- Ni₂₀Mg₃B₆ (Fm3̄m), Co_Ni defect (14-fold site), on 1 of 20 sublattice sites: PBEsol (remark: doubtful) DOS within ~0.4 eV of EF 0.771 states/eV per atom, electron spin polarization in an energy window around EF -12.12 %
- ordered Ge₀.₃₇₅Si₀.₆₂₅ (Pmm2), Sn_Ge defect (site 1 of 3), on 1 of 12 sublattice sites: PBEsol calculated widest band gap in the vicinity of the Fermi level 0.254 eV, calculated energy gap between occupied and unoccupied states 0.254 eV